{"compound": "La,F-codoped polar orthorhombic HfO2 (Pca2₁) with La on 12.5% of cation sites and F on 6.25% of anion sites", "system": "unstressed, disorder represented by a single Hf28La4O60F4 quasirandom cell", "method": "r2SCAN+rVV10", "effective coordination number of fluorine": 2.6, "average first-shell bond length of F [Å]": 2.205}
{"compound": "yttrium and fluorine co-doped monoclinic ZrO2 (P21/c) with cation-site and anion-site dopant fractions of 6.25% and 3.12% respectively", "system": "unstressed, disorder represented by a single Zr30Y2O62F2 quasirandom cell", "method": "r2SCAN+rVV10", "effective coordination number of fluorine": 2.9, "average first-shell bond length of F [Å]": 2.200}
{"compound": "nonpolar orthorhombic Pbcn Hf0.5Zr0.5O2 co-doped with 12.5% La on the cation sublattice and 6.25% F on the anion sublattice", "system": "unstressed, disorder represented by a single Hf14Zr14La4O60F4 quasirandom cell", "method": "r2SCAN+rVV10", "effective coordination number of fluorine": 2.7, "average first-shell bond length of F [Å]": 2.302, "effective coordination number of oxygen": 2.9, "average first-shell bond length of O [Å]": 2.117}
{"compound": "polar orthorhombic (Pca21) ZrO2 with Sc on 12.5% of the cation sites and F on 6.25% of the anion sites", "system": "stress-free, one quasi-random Zr28Sc4O60F4 cell", "method": "r2SCAN+rVV10", "effective coordination number of fluorine": 2.9, "average first-shell bond length of F [Å]": 2.225}
{"compound": "tetragonal P42/nmc HfO2 with Gd substituting 3.12% of the cation sites and F substituting 1.56% of the anion sites", "system": "unstressed, disorder represented by a single Hf31GdO63F quasirandom cell", "method": "r2SCAN+rVV10", "effective coordination number of fluorine": 3.2, "average first-shell bond length of F [Å]": 2.254}